amorphous SiO₂ surface with an OH density of 4.1 nm⁻², reaction O-[C3H9Si]* + Hf(OtBu)4 → O-Hf(OtBu)3* + [C3H9Si]OtBu (Hf(OtBu)4 = tetrakis(tert-butoxo)hafnium) at a full inhibitor layer of (dimethylamino)trimethylsilane (bound by SiMe3(NMe2) + H* → SiC3H9* + C2H7N; 2.8 per nm²), cell footprint 1.45 nm², gas pressure set to 10 Pa / transition-state theory on HSE06-D3(BJ)//r2SCAN+rVV10 (remark: not checked against measurements; one patch of a glass that a learned potential made; the slab has a lower form; with estimated vibrations) / log10 of the site-normalized net reaction rate in s⁻¹ at 150 °C, with competing channels neglected -34.7 / log10 of the site-normalized net reaction rate in s⁻¹ at 250 °C, with competing channels neglected -29.7 / log10 of the site-normalized net reaction rate in s⁻¹ at 350 °C, with competing channels neglected -26.2